Simulation summary

Hf$_4$ZnC$_2$S (P-6m2) by DFT (r2SCAN) → nearest-neighbour Hf–C distance 2.27 angstrom, nearest-neighbour Hf–S distance 2.64 angstrom, nearest-neighbour Hf–Zn distance 2.96 angstrom